Computed values

At the DFT-PBE level, Co₄Pt₂PdNiO₈ [No. 12] shows a volume per atom of 10.3 A^3/atom.
According to r2SCAN+SOC, the (100) face of RhThSi₃ [No. 107] (8.5 Å film) (remark: doubtful: it includes the strain energy of another functional's geometry) has a surface energy per unit area of 1.30 J/m².
At the PET-OMat-S (machine-learned potential) level, the (100) surface of TaNbN [P4/nmm] (6.3 Å film) shows a surface energy per unit area of 2.12 J/m².
At the vdW-DF level, the V_{Li} (q = 0) defect (next to 3 Ge, 4 Hg, 4 Li and 3 Mg) in Hg₂MgLi₄Ge [No. 160] (32-atom cell) shows a near-Fermi-level density of states (DOS, window half-width ≈ 0.4 eV) of 0.255 states/eV per atom.